When anti-CdCl2-type Cs2O [R-3m, rhombohedral] is calculated with DFT-PBEsol, the hole mass (harmonic mean over directions) is 2.312 m_e.